Q: What does ωB97M-V/SMD//B3LYP-D4 give for the reaction HCl + Ga(OH)₂(AsH₂)(H₂O) → AsH₃ + GaCl(OH)₂(H₂O) in aqueous solution (un-ionized molecules at 1 M in pure water, without explicit solvation) (remark: checked against only a few measurements)?
A: The reaction free energy at 25 °C is -68.0 kJ/mol and the E_el(products) − E_el(reactants) is -67.6 kJ/mol.

Q: What does LC-ωPBE-D3(BJ)/SMD//B3LYP-D4 give for the reaction HF + Si(NH₂)₃(NHSiF₃) → SiF₃(NH₂) + SiF(NH₂)₃ in aqueous solution (un-ionized molecules at 1 M in pure water, without explicit solvation) (remark: checked against only a few measurements; the continuum hydrates HF too weakly)?
A: The reaction free energy at 25 °C is -81.5 kJ/mol.